DFT results

* SrGeO2 in Pmmn: DFT (r2SCAN) lattice constant a 3.780 Å, lattice constant b 5.972 Å, lattice constant c 6.894 Å, density 4.103 g/cm³, mean distance to the nearest neighbour 1.956 Å, mean distance from Ge to its 2 nearest neighbours 1.768 Å